Task: estimate the r²SCAN+rVV10 result for monoclinic Cs2H6KRb3 [C2/m, no. 12].
Answer: b-axis electron effective mass 0.47 m₀, electron effective mass along an axis tilted 29 degrees from [101] 0.59 m₀ and electron effective mass along an axis tilted 12 degrees from [10−1] 0.64 m₀

Task: estimate the r²SCAN result for hexagonal BiPd3 [P6_3/mmc, no. 194].
Answer: plasma frequency ω_p 4.43 eV, square root of the mean-square Fermi velocity 4.30 ×10⁵ m/s, ρλ 13.0 ×10⁻¹⁶ Ω m², lowest free-carrier plasma energy 3.74 eV, ħω_p (max) 5.55 eV and resistivity–mean free path product along the best axis 8.80 ×10⁻¹⁶ Ω m²

Task: estimate the r²SCAN result for NaLi(NO3)2 [C2/c].
Answer: conduction-band effective mass 2.30 m₀

Q: What does r²SCAN give for monoclinic Li2Cr2O7·2H2O [C2/c, no. 15]?
A: The formation energy relative to the convex hull is 0.0 meV atom⁻¹, the cohesive energy of the solid is 4.31 eV atom⁻¹ and the crystal density is 2.44 g/cm³.
In the lab, it shows a density of 2.27 g/cm³ (single crystal, direct density measurement).

Q: What does r²SCAN give for cubic AcO6OsRa2 [Fm-3m, no. 225]?
A: The largest sphere-integrated spin magnetic moment is 1.37 μ_B.

Q: What does r²SCAN give for orthorhombic CCuNa5O5 [Pmm2, no. 25]?
A: The calculated minimum direct band gap is 1.87 eV.

Q: What does r²SCAN give for Hf2TiPtN [P4/mmm]?
A: The optical dielectric constant (real part, 633 nm) is 2.4 and the imaginary permittivity ε″ at 633 nm is 18.

Q: What does r²SCAN give for CoRh4 [R-3m]?
A: The mean atomic volume is 13.3 Å^3/atom.

Q: What does r²SCAN give for cubic Au4SnSr [F-43m, no. 216]?
A: The ⟨q_Bader⟩(Sr) is 1.43 e, the ⟨q_Bader⟩(Au) is -0.39 e and the ⟨q_Bader⟩(Sn) is 0.15 e.

Task: estimate the r²SCAN+rVV10 result for monoclinic C9H13NO2S [P2_1, no. 4].
Answer: minimum H–N interatomic distance 1.02 Å, minimum C–H interatomic distance 1.08 Å, C–C nearest-neighbor distance 1.39 Å and minimum O–S interatomic distance 1.44 Å

Q: What does r²SCAN give for IrZnGa4 [I4/mcm]?
A: The average interband ε₂ between 800 and 2500 nm is 44.

Q: What does r²SCAN+U shifted to the HSE06 gap give for orthorhombic CrNiO9P2Zn [Pnma, no. 62]?
A: The refractive index at 589 nm for light polarized along a is 1.92, the refractive index n along [010] at λ = 589 nm is 1.84 and the index of refraction for c-polarized light (589 nm) is 2.08.

Task: estimate the r²SCAN shifted to the HSE06 gap result for monoclinic Bi2K3O12P3 [C2/c, no. 15].
Answer: refractive index n (λ → ∞) 1.79, optical dielectric constant 3.21, n(589 nm) 1.82, long-wavelength birefringence 0.016, optical birefringence at 589 nm 0.017 and constringence 39

Task: estimate the r²SCAN+U result for orthorhombic Cr2MnO8Sb [Cmmm, no. 65].
Answer: C44 133 GPa, C55 121 GPa and C66 43.8 GPa

Task: estimate the r²SCAN+U shifted to the HSE06 gap result for FeV2O6 [C2/c].
Answer: index of refraction at 589 nm for light polarized 20° from the c-axis 2.23, refractive index n along [010] at λ = 589 nm 2.40 and n(589 nm) at 40° from the a axis 2.32

Q: What does r²SCAN+rVV10 give for Sr4SbP2 [I-42d]?
A: The mean atomic volume is 30.4 Å^3/atom.

Task: estimate the r²SCAN result for ZrTi [Pmc21].
Answer: unscreened plasma energy of the conduction electrons 2.12 eV, minimum Drude plasma frequency over polarization directions 1.59 eV, position of the lowest plasmon resonance 9.42 eV, quasi-static Q_LSPR (−ε_1/ε_2) at 633 nm 0.06, fraction of incident sunlight absorbed by an opaque specimen 37 % and daylight transmittance of a 10 nm film 16 %

Q: What does r²SCAN give for rhombohedral Na4PuS8Sc3 [R-3m, no. 166]?
A: The calculated E_g (with SOC) is 0.59 eV.

Q: What does r²SCAN give for monoclinic As4HfNiPd3Zr2 [Pm, no. 6]?
A: The mean Bader atomic volume of hafnium is 13.8 Å³, the mean Bader atomic volume of zirconium is 14.0 Å³, the mean Bader atomic volume of nickel is 13.1 Å³, the mean Bader atomic volume of palladium is 18.2 Å³ and the mean Bader atomic volume of arsenic is 21.1 Å³.

Q: What does r²SCAN+U give for orthorhombic CoNdO3?
A: The formation energy per atom is -2.50 eV atom⁻¹.

Task: estimate the r²SCAN result for orthorhombic Al8CoRh2 [Immm, no. 71].
Answer: average interband ε₂ between 800 and 2500 nm 31

Q: What does r²SCAN give for triclinic F6SrZn [P-1, no. 2]?
A: The principal EFG component V_zz at the Sr site is -5.83 ×10²¹ V/m², the asymmetry parameter of the electric field gradient at Sr is 0.70, the absolute value of the nuclear quadrupole coupling constant of strontium is 43.0 MHz, the highest Sr NQR frequency is 6.87 MHz, the principal EFG component V_zz at the Zn site is -5.62 ×10²¹ V/m² and the asymmetry parameter of the electric field gradient at Zn is 0.44.

Task: estimate the r²SCAN+rVV10 result for rhombohedral La6S12U [R-3, no. 148].
Answer: mean Bader atomic volume of lanthanum 21.3 Å³, mean Bader atomic volume of uranium 17.5 Å³ and mean Bader atomic volume of sulfur 31.1 Å³

Q: What does r²SCAN+U give for rhombohedral NaO3U [R3c, no. 161]?
A: The conduction-band effective mass is 3.60 m₀.